Simulation summary

isolated slab with 5 metal-atom layers built from bulk ferroelectric Pca21 HfO$_2$ in the (111) orientation, 45 Å² surface cell with 1 N on the positive face and 1 F on the negative, each in place of one O, polar along [001] | r2SCAN+rVV10 (remark: not checked against measurements) | absolute shear surface stress along the 7.11 Å lattice vector: 0.27 N/m